Computed values

We ran r2SCAN+rVV10 shifted to the HSE06 gap on Pb4CdTe5 [I4/mmm, No. 139] and found that its refractive index at 589 nm (E ⊥ c) is 6.84 and its real part of the refractive index for E ∥ c at 589 nm is 6.52.